DFT results

* FeTi (Pm$\bar{3}$m): phonons alone in r2SCAN, at 300 K electronic mean free path ℓ at T = 300 K calculated with r²SCAN 37.9 nm
* In$_{3}$MgPd$_{4}$ (Im$\bar{3}$m): r2SCAN, from the optical spectrum free-carrier plasma energy 7.68 eV